We ran r²SCAN on cubic intermetallic BaGd [Pm-3m, cubic] and found that its Fermi velocity averaged over the Fermi surface is 4.007 10⁵ m/s and its max. atomic spin moment ms is 7.035 Bohr magnetons. When Zr4WC5 [R-3m] (+2% biaxial strain in the (0001) plane, other dimensions held) is calculated with GGA-PBEsol, the density of electronic states g(E) within roughly 0.2 eV on either side of the Fermi level is 0.246 states/eV per atom, the E_strain is 17.93 meV per atom and the direction-averaged in-plane stress σip (positive for tension) is 11.53 GPa. When monoclinic NbW3Se6Te2 [Pm, monoclinic] (+0.8% uniaxial deformation along [010]) is calculated with optB88-vdW, the E_strain is 0.638 meV per atom and the axial stress under uniaxial loading (tensile positive) is 1.099 GPa. When In8Te2Se5S [P3m1] is calculated with HSE06@PBE, the calculated direct band gap is 0.770 eV. We ran rev-vdW-DF2 on an isolated sheet of SnCdSeTe and found that its density of electronic states g(E) within roughly 0.2 eV on either side of the Fermi level is 0.238 states/eV per atom. We ran PBE+D3(BJ) on triclinic HfTiBr5Cl3 [P1, triclinic] and found that its maximum distance from Cl to its first-shell neighbors is 2.595 Å. We ran optB88-vdW on CuAu-ordered Ga2AsSb [P-4m2] and found that its mean atomic volume is 27 Å³/atom. We ran r²SCAN on tetragonal intermetallic SrIn2Ag [P4/mmm, tetragonal] (+1.5% uniaxial deformation along [100]) and found that its calculated bandgap energy is 0.0 eV.